Calculated properties

| compound | symmetry | method | result |
|---|---|---|---|
| Ba11InSb9 | Iba2 | r2SCAN+rVV10 | hole mass (along a) 0.23 m_e; hole mass (along c) 0.52 m_e; hole mass (along b) 0.75 m_e |
| Li2SrZnF6 | R3 | r²SCAN | formation energy -3.3 eV/atom |
| In₂CuGeO₆ | P1, No. 1 | r2SCAN+U | mean Bader basin volume (Cu) 9.3 Å³; mean Bader basin volume (In) 11.9 Å³; mean Bader basin volume (Ge) 6.3 Å³; mean Bader basin volume (O) 12.0 Å³ |
| Ag2HgAuI6 | P1 | r2SCAN+rVV10 | energy above hull 58 meV/atom; cohesive energy 2.13 eV/atom; density 6.55 g/cm³; formation energy with spin-orbit coupling -0.157 eV/atom |